{"compound": "LiNiRhF6", "space_group": "P42nm", "method": "r2SCAN+U", "formation energy [eV per atom]": -2.31}